Computed values

formula, symmetry, case, method, density of electronic states g(E) within roughly 0.4 eV on either side of the Fermi level [states/eV per atom]
NbW2MoTe8, P3m1, "neutral Nb-on-Te antisite (site 4 of 8), 36-atom cell", OFR2, 0.343
yttrium ruthenium iridium silicide (Y2RuIr3Si4), No. 115, "Ge_Si defect (site 2 of 3), 1 in 16", DFT (r2SCAN), 0.462